First-principles data

Q: What does SevenNet-l3i5 (machine-learned potential) give for GeRu<sub>3</sub> (Pm-3m, #221)?
A: The G<sub>H</sub> is 29.63 GPa, the isotropic Young's modulus in the Voigt–Reuss–Hill (VRH) scheme is 85.94 GPa, the c<sub>11</sub> is 301.2 GPa, the c<sub>12</sub> is 283.1 GPa, the c<sub>44</sub> is 61.80 GPa and the VRH Poisson's ratio is 0.451.

Task: estimate the PET-OMat-S (machine-learned potential) result for AgNiSn<sub>6</sub> (R-3, #148).
Answer: G<sub>H</sub> 11.16 GPa, isotropic Young's modulus in the Voigt–Reuss–Hill (VRH) scheme 31.24 GPa, c<sub>11</sub> 77.56 GPa, c<sub>12</sub> 55.78 GPa, c<sub>13</sub> 44.62 GPa and c<sub>33</sub> 50.16 GPa

Q: What does PET-OMat-S (machine-learned potential) give for CoSi<sub>2</sub>Ta<sub>5</sub> (P-4m2, #115)?
A: The G<sub>H</sub> is 82.47 GPa, the isotropic Young's modulus in the Voigt–Reuss–Hill (VRH) scheme is 216.4 GPa, the c<sub>11</sub> is 348.4 GPa, the c<sub>12</sub> is 114.7 GPa, the c<sub>13</sub> is 105.5 GPa and the c<sub>33</sub> is 380.0 GPa.

Q: What does PET-OMat-S (machine-learned potential) give for C<sub>4</sub>GeSi<sub>4</sub>Sn (I-4, #82)?
A: The G<sub>H</sub> is 118.9 GPa, the isotropic Young's modulus in the Voigt–Reuss–Hill (VRH) scheme is 283.3 GPa, the c<sub>11</sub> is 282.7 GPa, the c<sub>12</sub> is 74.71 GPa, the c<sub>13</sub> is 98.17 GPa and the c<sub>33</sub> is 268.5 GPa.

Q: What does MACE-MPA-0 (machine-learned potential) give for CsS<sub>2</sub>Ti (R3m, #160)?
A: The G<sub>H</sub> is 26.08 GPa, the isotropic Young's modulus in the Voigt–Reuss–Hill (VRH) scheme is 66.31 GPa, the c<sub>11</sub> is 71.30 GPa, the c<sub>12</sub> is 27.25 GPa, the c<sub>13</sub> is 33.98 GPa and the c<sub>33</sub> is 114.5 GPa.

Task: estimate the EAM (force field) result for ZrPt6Ag (Amm2).
Answer: G<sub>H</sub> 30.54 GPa, isotropic Young's modulus in the Voigt–Reuss–Hill (VRH) scheme 86.97 GPa, highest zone-center phonon frequency of the computed cell 204.8 cm^-1, relative energy vs. P4/mmm ordering -5.805 meV atom⁻¹, VRH Poisson's ratio 0.424 and longitudinal sound velocity v<sub>l</sub> (polycrystalline) 3.621 km/s

Q: What does SevenNet-l3i5 (machine-learned potential) give for indium phosphide (P6<sub>3</sub>/mmc, #194)?
A: The G<sub>H</sub> is 13.73 GPa, the isotropic Young's modulus in the Voigt–Reuss–Hill (VRH) scheme is 38.57 GPa, the c<sub>11</sub> is 80.80 GPa, the c<sub>12</sub> is 51.69 GPa, the c<sub>13</sub> is 55.38 GPa and the c<sub>33</sub> is 146.5 GPa.
When InP (F-43m) is measured, the shear modulus is 34 GPa. When InP (zincblende, F-43m) is measured, the Young's modulus is 93.8 GPa (isotropic polycrystal average).

Task: estimate the GAM result for AgCs<sub>5</sub>O<sub>2</sub>Te (P4/mmm, #123).
Answer: G<sub>H</sub> 5.98 GPa, isotropic Young's modulus in the Voigt–Reuss–Hill (VRH) scheme 15.87 GPa, c<sub>11</sub> 26.04 GPa, c<sub>12</sub> 7.84 GPa and c<sub>13</sub> 11.76 GPa

Task: estimate the PET-OMat-S (machine-learned potential) result for Ge<sub>3</sub>Pt<sub>5</sub>Ti (Amm2, #38).
Answer: G<sub>H</sub> 23.56 GPa, isotropic Young's modulus in the Voigt–Reuss–Hill (VRH) scheme 67.19 GPa, VRH Poisson's ratio 0.426, longitudinal sound velocity v<sub>l</sub> (polycrystalline) 3.596 km/s, transverse wave speed c<sub>T</sub> in a polycrystalline solid 1.293 km/s and elastic Debye temperature θ<sub>D</sub> 172.7 K

Q: What does PET-OMat-S (machine-learned potential) give for lanthanum dicarbide (C2/c, #15)?
A: The G<sub>H</sub> is 31.25 GPa, the isotropic Young's modulus in the Voigt–Reuss–Hill (VRH) scheme is 82.96 GPa, the VRH Poisson's ratio is 0.328, the longitudinal sound velocity v<sub>l</sub> (polycrystalline) is 4.824 km/s, the transverse wave speed c<sub>T</sub> in a polycrystalline solid is 2.443 km/s and the elastic Debye temperature θ<sub>D</sub> is 315.7 K.

Task: estimate the rigid-ion Morse (force field) result for CoO<sub>3</sub>Zr (R-3, #148).
Answer: G<sub>H</sub> 54.60 GPa, isotropic Young's modulus in the Voigt–Reuss–Hill (VRH) scheme 145.3 GPa, c<sub>11</sub> 274.3 GPa, c<sub>12</sub> 115.8 GPa, c<sub>13</sub> 82.91 GPa and c<sub>33</sub> 200.2 GPa

Task: estimate the PET-OMat-S (machine-learned potential) result for BFeNi<sub>2</sub> (Pnma, #62).
Answer: G<sub>H</sub> 71.18 GPa, isotropic Young's modulus in the Voigt–Reuss–Hill (VRH) scheme 192.6 GPa, VRH Poisson's ratio 0.353, longitudinal sound velocity v<sub>l</sub> (polycrystalline) 6.265 km/s, transverse wave speed c<sub>T</sub> in a polycrystalline solid 2.989 km/s and elastic Debye temperature θ<sub>D</sub> 471.1 K

Task: estimate the PET-OMAD-S (machine-learned potential) result for Al<sub>4</sub>Ga<sub>2</sub>N<sub>3</sub>P<sub>3</sub> (Cm, #8).
Answer: G<sub>H</sub> 61.26 GPa, isotropic Young's modulus in the Voigt–Reuss–Hill (VRH) scheme 156.7 GPa, VRH Poisson's ratio 0.279, empirical-model Hv 9.250 GPa, longitudinal sound velocity v<sub>l</sub> (polycrystalline) 7.528 km/s and transverse wave speed c<sub>T</sub> in a polycrystalline solid 4.168 km/s

Task: estimate the MACE-MPA-0 (machine-learned potential) result for Zn2Sn2SiO8 (C2/m).
Answer: G<sub>H</sub> 33.99 GPa, isotropic Young's modulus in the Voigt–Reuss–Hill (VRH) scheme 87.58 GPa, VRH Poisson's ratio 0.288, longitudinal sound velocity v<sub>l</sub> (polycrystalline) 4.745 km/s, transverse wave speed c<sub>T</sub> in a polycrystalline solid 2.588 km/s and elastic Debye temperature θ<sub>D</sub> 363.7 K

Task: estimate the rVV10 result for CTe2 (Cmce) (at 0.5 GPa).
Answer: G<sub>H</sub> 5.28 GPa, isotropic Young's modulus in the Voigt–Reuss–Hill (VRH) scheme 13.94 GPa and VRH Poisson's ratio 0.321

Task: estimate the MACE-MPA-0 (machine-learned potential) result for GeLaNO<sub>2</sub> (Pmma, #51).
Answer: G<sub>H</sub> 105.9 GPa, isotropic Young's modulus in the Voigt–Reuss–Hill (VRH) scheme 261.6 GPa, VRH Poisson's ratio 0.235, longitudinal sound velocity v<sub>l</sub> (polycrystalline) 6.541 km/s, transverse wave speed c<sub>T</sub> in a polycrystalline solid 3.849 km/s and elastic Debye temperature θ<sub>D</sub> 555.3 K

Task: estimate the PET-OMat-S (machine-learned potential) result for InNaS<sub>2</sub> (I-42d, #122).
Answer: G<sub>H</sub> 9.85 GPa, isotropic Young's modulus in the Voigt–Reuss–Hill (VRH) scheme 26.73 GPa, c<sub>11</sub> 49.67 GPa, c<sub>12</sub> 25.76 GPa, c<sub>13</sub> 28.45 GPa and c<sub>33</sub> 29.39 GPa

Task: estimate the PBEsol result for La<sub>2</sub>MgO<sub>6</sub>Si (R-3, #148) (remark: doubtful: two programs disagree under PBEsol).
Answer: G<sub>H</sub> 70.25 GPa, isotropic Young's modulus in the Voigt–Reuss–Hill (VRH) scheme 186.0 GPa, c<sub>12</sub> 153.1 GPa, VRH Poisson's ratio 0.324, longitudinal sound velocity v<sub>l</sub> (polycrystalline) 6.465 km/s and transverse wave speed c<sub>T</sub> in a polycrystalline solid 3.299 km/s

Task: estimate the PET-OMat-S (machine-learned potential) result for FeMn<sub>2</sub>Ni<sub>2</sub>Pt (P3m1, #156).
Answer: G<sub>H</sub> 34.75 GPa, isotropic Young's modulus in the Voigt–Reuss–Hill (VRH) scheme 95.95 GPa, c<sub>11</sub> 240.6 GPa, c<sub>12</sub> 107.5 GPa, c<sub>13</sub> 59.14 GPa and c<sub>33</sub> 274.0 GPa

Task: estimate the PET-MAD-S 1.6 (machine-learned potential) result for C<sub>5</sub>MoSi<sub>2</sub>Ti<sub>2</sub> (P3m1, #156) (P3m1 ordered phase, 12% dissimilar pairs).
Answer: G<sub>H</sub> 85.68 GPa, isotropic Young's modulus in the Voigt–Reuss–Hill (VRH) scheme 222.7 GPa, c<sub>11</sub> 312.3 GPa, c<sub>12</sub> 98.08 GPa, c<sub>13</sub> 133.0 GPa and c<sub>33</sub> 316.0 GPa

Task: estimate the PBEsol result for Au<sub>2</sub>HgS<sub>3</sub>SeSi (Cm, #8).
Answer: G<sub>H</sub> 7.01 GPa, isotropic Young's modulus in the Voigt–Reuss–Hill (VRH) scheme 19.63 GPa, VRH Poisson's ratio 0.399, longitudinal sound velocity v<sub>l</sub> (polycrystalline) 2.366 km/s, transverse wave speed c<sub>T</sub> in a polycrystalline solid 0.969 km/s and elastic Debye temperature θ<sub>D</sub> 116.3 K

Q: What does PET-OMat-S (machine-learned potential) give for Cs<sub>3</sub>O<sub>4</sub>Ru (I4/mmm, #139)?
A: The G<sub>H</sub> is 9.07 GPa, the isotropic Young's modulus in the Voigt–Reuss–Hill (VRH) scheme is 24.61 GPa, the c<sub>11</sub> is 59.37 GPa, the c<sub>12</sub> is 28.51 GPa, the c<sub>13</sub> is 17.38 GPa and the c<sub>33</sub> is 31.13 GPa.

Task: estimate the r2SCAN result for lutetium niobate (P2/c, #13).
Answer: G<sub>H</sub> 71.77 GPa, isotropic Young's modulus in the Voigt–Reuss–Hill (VRH) scheme 188.9 GPa, VRH Poisson's ratio 0.316, longitudinal sound velocity v<sub>l</sub> (polycrystalline) 5.858 km/s and transverse wave speed c<sub>T</sub> in a polycrystalline solid 3.040 km/s

Task: estimate the PBEsol result for Cs2NaYbF6 (Fm-3m) (remark: 4f levels left out).
Answer: G<sub>H</sub> 20.58 GPa, isotropic Young's modulus in the Voigt–Reuss–Hill (VRH) scheme 52.29 GPa, c<sub>11</sub> 64.00 GPa, c<sub>12</sub> 24.91 GPa and c<sub>44</sub> 21.30 GPa

Q: What does MACE-MPA-0+D3(BJ) (machine-learned potential) give for AsGaHRb (P6<sub>3</sub>mc, #186) (using the RbAlAsH cell parameters)?
A: The G<sub>H</sub> is 20.44 GPa, the isotropic Young's modulus in the Voigt–Reuss–Hill (VRH) scheme is 51.43 GPa, the c<sub>11</sub> is 66.71 GPa, the c<sub>12</sub> is 29.61 GPa, the c<sub>13</sub> is 18.96 GPa and the c<sub>33</sub> is 54.17 GPa.

Q: What does PET-OMat-S (machine-learned potential) give for Pd<sub>3</sub>Y<sub>2</sub>Zn (P4/mmm, #123)?
A: The G<sub>H</sub> is 30.24 GPa, the isotropic Young's modulus in the Voigt–Reuss–Hill (VRH) scheme is 81.95 GPa, the c<sub>11</sub> is 123.8 GPa, the c<sub>12</sub> is 74.99 GPa, the c<sub>13</sub> is 80.31 GPa and the c<sub>33</sub> is 129.8 GPa.

Q: What does PET-OMat-S (machine-learned potential) give for Fe<sub>5</sub>Pd<sub>2</sub>Pt (Cmmm, #65)?
A: The G<sub>H</sub> is 55.54 GPa, the isotropic Young's modulus in the Voigt–Reuss–Hill (VRH) scheme is 147.7 GPa, the VRH Poisson's ratio is 0.330, the longitudinal sound velocity v<sub>l</sub> (polycrystalline) is 4.537 km/s, the transverse wave speed c<sub>T</sub> in a polycrystalline solid is 2.285 km/s and the elastic Debye temperature θ<sub>D</sub> is 321.1 K.

Q: What does EAM (force field) give for TaW7 (Immm)?
A: The G<sub>H</sub> is 144.0 GPa, the isotropic Young's modulus in the Voigt–Reuss–Hill (VRH) scheme is 371.2 GPa, the VRH Poisson's ratio is 0.288, the longitudinal sound velocity v<sub>l</sub> (polycrystalline) is 5.054 km/s, the transverse wave speed c<sub>T</sub> in a polycrystalline solid is 2.756 km/s and the elastic Debye temperature θ<sub>D</sub> is 362.7 K.

Q: What does PET-OMat-S (machine-learned potential) give for Cu2AgSb (P4/mmm)?
A: The G<sub>H</sub> is 23.76 GPa, the isotropic Young's modulus in the Voigt–Reuss–Hill (VRH) scheme is 65.77 GPa, the c<sub>11</sub> is 133.6 GPa, the c<sub>12</sub> is 75.84 GPa, the c<sub>13</sub> is 78.57 GPa and the c<sub>33</sub> is 118.3 GPa.

Q: What does PBEsol give for BrCl<sub>5</sub>Cs<sub>2</sub>Ge (I4mm, #107)?
A: The G<sub>H</sub> is 6.41 GPa, the isotropic Young's modulus in the Voigt–Reuss–Hill (VRH) scheme is 16.27 GPa, the c<sub>11</sub> is 21.71 GPa, the c<sub>12</sub> is 5.74 GPa and the c<sub>13</sub> is 8.44 GPa.

Task: estimate the PET-MAD-S 1.6 (machine-learned potential) result for Au<sub>6</sub>Ca<sub>2</sub>In (Fm-3m, #225).
Answer: G<sub>H</sub> 8.55 GPa, isotropic Young's modulus in the Voigt–Reuss–Hill (VRH) scheme 24.77 GPa, c<sub>11</sub> 122.9 GPa, c<sub>12</sub> 58.22 GPa, c<sub>44</sub> 1.89 GPa and VRH Poisson's ratio 0.448

Q: What does SevenNet-0 (machine-learned potential) give for KB2SbO6 (R-3)?
A: The G<sub>H</sub> is 31.14 GPa, the isotropic Young's modulus in the Voigt–Reuss–Hill (VRH) scheme is 77.61 GPa, the c<sub>11</sub> is 160.6 GPa, the c<sub>12</sub> is 25.58 GPa, the c<sub>13</sub> is 28.01 GPa and the c<sub>33</sub> is 47.21 GPa.